Calculations on GaLiMn2 (Fm-3m) (double counting: fixed, bands: r2scan, kelvin: 600) with r²SCAN+DMFT at 600 K with a fixed double counting, paramagnetic yield a paramagnet's gap by DMFT of 0.0 eV, a paramagnet's largest lasting local moment along one axis by DMFT of 3.42 μB and a largest instantaneous local moment along one axis by DMFT of 3.59 μB. Calculations on Co3GaMn2 (P63/mmc) (double counting: fixed, bands: r2scan, kelvin: 600) with r²SCAN+DMFT at 600 K with a fixed double counting, paramagnetic yield a paramagnet's gap by DMFT of 0.0 eV, a paramagnet's largest lasting local moment along one axis by DMFT of 3.58 μB and a largest instantaneous local moment along one axis by DMFT of 3.74 μB. Calculations on CrOs2Rh2 (R-3m) (double counting: fixed, bands: pbesol, kelvin: 600) with PBEsol+DMFT at 600 K with a fixed double counting, paramagnetic yield a paramagnet's gap by DMFT of 0.0 eV, a lasting local moment by DMFT of 2.41 μB and an instantaneous local moment by DMFT of 3.07 μB. Calculations on Co3Cu3H2 (P-3m1) (double counting: fixed, bands: pbesol, kelvin: 600) with PBEsol+DMFT at 600 K with a fixed double counting, paramagnetic yield a paramagnet's gap by DMFT of 0.0 eV, a mass enhancement by DMFT of 2.12, an electronic heat capacity coefficient γ by DMFT, per formula unit of 66.2 mJ/(mol K²), a paramagnet's largest lasting local moment along one axis by DMFT of 0.77 μB and a largest instantaneous local moment along one axis by DMFT of 1.56 μB. With PBEsol+DMFT at 600 K with a fixed double counting, paramagnetic, we obtain for AlCo2Ge (P-6m2) (double counting: fixed, bands: pbesol, kelvin: 600) a paramagnet's gap by DMFT of 0.0 eV, a mass enhancement by DMFT of 1.80, an electronic heat capacity coefficient γ by DMFT, per formula unit of 26.2 mJ/(mol K²), a lasting local moment by DMFT of 0.30 μB and a largest instantaneous local moment along one axis by DMFT of 1.40 μB. Calculations on Fe2Pd3CuAl6 (Immm) (double counting: fixed, bands: pbesol, kelvin: 600) with PBEsol+DMFT at 600 K with a fixed double counting, paramagnetic yield a paramagnet's gap by DMFT of 0.0 eV, a mass enhancement by DMFT of 2.87, an electronic heat capacity coefficient γ by DMFT, per formula unit of 44.0 mJ/(mol K²), a paramagnet's largest lasting local moment along one axis by DMFT of 1.13 μB and a largest instantaneous local moment along one axis by DMFT of 1.89 μB. With r²SCAN+DMFT at 600 K with a fixed double counting, paramagnetic, we obtain for Al19Mn7 (P-3m1) (double counting: fixed, bands: r2scan, kelvin: 600) a paramagnet's gap by DMFT of 0.0 eV, a paramagnet's largest lasting local moment along one axis by DMFT of 1.88 μB and a largest instantaneous local moment along one axis by DMFT of 2.55 μB. With PBEsol+DMFT at 600 K with a fixed double counting, paramagnetic, we obtain for V2CrC2 (I4/mmm) (double counting: fixed, bands: pbesol, kelvin: 600) a paramagnet's gap by DMFT of 0.0 eV, a paramagnet's largest lasting local moment along one axis by DMFT of 2.79 μB and a largest instantaneous local moment along one axis by DMFT of 3.24 μB.